{"formula": "reaction GeClI3⁺(g) → GeClI2⁺(g) + I(g)", "xc": "ωB97M-V//ωB97X-D3(BJ)", "remark": "not checked against measurements", "reaction energy for dissociation at 0 K [eV]": 0.79}
{"formula": "gas-phase dissociation SiF3(OSiMe3)⁺ → SiF3 + OSiMe3⁺ (rearranged)", "xc": "ωB97M-V//ωB97X-D3(BJ)", "remark": "not checked against measurements", "reaction energy for dissociation at 0 K [eV]": 2.49}
{"formula": "gas-phase dissociation AuMe2⁺ → AuMe⁺ + CH3", "xc": "ωB97M-V//ωB97X-D3(BJ)", "remark": "not checked against measurements", "reaction energy for dissociation at 0 K [eV]": 2.89}
{"formula": "gas-phase dissociation GeMeF2⁻ → GeMeF⁻ + F", "xc": "ωB97M-V//ωB97X-D3(BJ)", "remark": "not checked against measurements", "reaction energy for dissociation at 0 K [eV]": 5.74}
{"formula": "gas-phase reaction GaH2(NiPr2)⁻ → GaH(NiPr2)⁻ + H", "xc": "ωB97M-V//ωB97X-D3(BJ)", "remark": "not checked against measurements; the ion is at best metastable", "reaction energy for dissociation at 0 K [eV]": 2.02}
{"formula": "gas-phase reaction IrF(CO)2⁻ → Ir(CO)2⁻ + F", "xc": "ωB97M-V//ωB97X-D3(BJ)", "remark": "not checked against measurements", "reaction energy for dissociation at 0 K [eV]": 4.69}
{"formula": "O⁻ formation from gas-phase PO(OH)2⁻ by neutral loss of P(OH)2", "xc": "ωB97M-V//ωB97X-D3(BJ)", "remark": "not checked against measurements", "reaction energy for dissociation at 0 K [eV]": 6.33}
{"formula": "H⁻ formation from gas-phase SiHFBr⁻ by neutral loss of SiFBr", "xc": "ωB97M-V//ωB97X-D3(BJ)", "remark": "not checked against measurements", "reaction energy for dissociation at 0 K [eV]": 3.27}
{"formula": "gas-phase dissociation BMe2F⁺ → BMeF + CH3⁺", "xc": "ωB97M-V//ωB97X-D3(BJ)", "remark": "not checked against measurements", "reaction energy for dissociation at 0 K [eV]": 3.96}
{"formula": "gas-phase dissociation ZnMe(nPr)⁺ → Zn(nPr)⁺ + CH3", "xc": "ωB97M-V//ωB97X-D3(BJ)", "remark": "not checked against measurements", "reaction energy for dissociation at 0 K [eV]": 1.56}
{"formula": "ScI2⁺ → I⁺ + ScI in the gas phase", "xc": "ωB97M-V//ωB97X-D3(BJ)", "remark": "not checked against measurements; includes a large, rough spin-orbit shift; unsure, as CCSD(T) disagrees; a ground state's spin is unsure", "reaction energy for dissociation at 0 K [eV]": 6.77}
{"formula": "loss of neutral CO from Co(SiCl3)(CO)⁻ to form Co(SiCl3)⁻ in the gas phase", "xc": "ωB97M-V//ωB97X-D3(BJ)", "remark": "not checked against measurements; a ground state's spin is unsure", "reaction energy for dissociation at 0 K [eV]": 1.79}